Calculated properties

| compound | symmetry | system | theory | remark | result |
|---|---|---|---|---|---|
| monoclinic IGZO | P2/m, No. 10 | pair made of an oxygen vacancy and tin on the indium site, in the cation-ordered cell, at the In site with 6 O nearest neighbours (average bond 2.19 Å) and the O site with 3 In and 1 Zn nearest neighbours (average bond 2.12 Å), spin moment 1 μB for charge +2 and 0 μB for charge +1 | r2SCAN | one charge is never the lowest (negative U); the pair isn't bound at some charges; such values missed their lab check | Franck–Condon energy EFC in final charge state +2, from the ground-state geometry of initial charge state +1 0.91 eV; dimensionless Huang–Rhys coupling constant S for the defect relaxing in charge state +2 from its charge +1 geometry 45; effective vibrational energy ħΩ of the charge +2 state along the +2/+1 configuration coordinate 16 meV; Franck–Condon energy EFC in final charge state +1, from the ground-state geometry of initial charge state +2 0.79 eV; dimensionless Huang–Rhys coupling constant S for the defect relaxing in charge state +1 from its charge +2 geometry 36; effective vibrational energy ħΩ of the charge +1 state along the +2/+1 configuration coordinate 16 meV |
| amorphous SiO₂ surface bearing 4.1 OH groups per nm² | - | reaction [C4H7O2]* + HfCl4 → Cl* + [C4H7O2]HfCl3 at a full inhibitor layer of butanoic acid (bound by nPrCOOH + OH* → C4H7O2* + H2O; 3.4 per nm²), supercell area of 1.45 nm² | HSE06-D3(BJ)//r2SCAN+rVV10 | not checked against measurements; one patch of a glass that a learned potential made; the separated products may be too high; the slab has a lower form | E(separated products) − E(separated reactants) 0.39 eV |